DFT results

r²SCAN gives VNbCSi (#160) (biaxially strained by -1% in the (0001) plane) an average DOS within approximately ±0.2 eV of the Fermi level of 0.906 states/eV per atom and a Fermi-surface average of v_F of 3.459 10⁵ m/s.